When Cs4Pd2TeSe3 (Pm, No. 6) is calculated with HSE, the modulus of rigidity (Hill average) is 8.72 GPa, the Hill-averaged Young's modulus is 23.32 GPa, the ν (Hill average) is 0.337, the polycrystalline longitudinal sound velocity is 2.580 km/s, the transverse acoustic velocity vT in polycrystalline form is 1.280 km/s and the Debye temperature from elastic constants is 131.2 K. We ran LDA on N replacing O (N(O)) in dipotassium sulfite (K2SO3) (P-3m1, No. 164) (substitution level 1/18) and found that its M_tot per cell is 1 μB and its largest local magnetic moment (spin contribution) is 0.357 μB. We ran HSE on a neutral H vacancy (V(H)) (site 2 of 2) in BaH4O2Br2 (C2/c, No. 15) (36 atoms per supercell, pure elements as reference) and found that its E_form is 2.8 eV. We ran LDA on the (010) facet of Pb5SSe2Te2 (I4mm, No. 107) (film 9.3 angstroms in thickness) (remark: doubtful: it includes the strain energy of another functional's geometry) and found that its E_surf is 0.3 J/m2. When the (10-10) facet of IrAl6Si2 (iridium aluminum silicide) (P-62m, No. 189) (film 17.3 angstroms in thickness) is calculated with mBEEF, the electron work function is 3.9 eV. When P replacing N (P(N)) in LaIr2B2N (I4/mmm, No. 139) (substitution level 1/5) is calculated with LDA, the average DOS within approximately ±0.4 eV of the Fermi level is 0.169 states/eV per atom. We ran PET-MAD-S 1.6 (machine-learned potential) on SiSbTe3 (R-3, No. 148) (remark: doubtful: it includes the strain energy of another functional's geometry) and found that its E_f is -0.2 eV atom⁻¹. When S replacing Se (S(Se)) (4-fold site) in Co4GaSe8 (cobalt gallium selenide) (I-4m2, No. 119) (substitution level 1/16) is calculated with r²SCAN, the energy of substitution is -0.3 eV. We ran HSE12s on a neutral Ga antisite on the Pt site (Ga(Pt)) (site 1 of 3) in intermetallic Ca2Pt4Zn3Ga (P-4m2, No. 115) (simulation box of 30 atoms) and found that its average DOS within approximately ±0.4 eV of the Fermi level is 0.315 states/eV per atom. We ran r²SCAN on a neutral P vacancy (V(P)) in AuGeP2 (I-42d, No. 122) (simulation box of 32 atoms) and found that its average DOS within approximately ±0.4 eV of the Fermi level is 0.407 states/eV per atom. When Li17CoO18 (lithium cobalt oxide) (Cm, No. 8) (near configuration) is calculated with r2SCAN+rVV10 (remark: doubtful: the cells may differ in a second way, such as a distortion that only some of them made, so their differences needn't come from the stated change), the pair interaction energy (negative = attractive) is -3.661 eV. When the (010) facet of CeCoC2 (cerium cobalt carbide) (Cc, No. 9) (film 13.0 angstroms in thickness) is calculated with r²SCAN, the average DOS within approximately ±0.2 eV of the Fermi level is 1.273 states/eV per atom.